First-principles data

formula  symmetry  system  theory  remark  result
Au3 Ba4  P-1  -  r2SCAN  -  formation energy -0.67 eV atom⁻¹
Co1 Ni1 Pt2  -  thin (100)-oriented layer, film thickness ca. 9 Å, Miller indices {110} in the underlying tetragonal lattice, Ru substitution at the outermost Pt positions  HSE06  -  net magnetization 1.37 μ_B/atom
Ce1 O1  Fm-3m  (001) slab, 9.8 Å slab  HSE03  doubtful: it includes the strain energy of another functional's geometry  surface energy γ 1.11 J/m^2
Fe1 Sb3 Te4 Y8  R-3m  -  r2SCAN  -  formation energy -1.23 eV atom⁻¹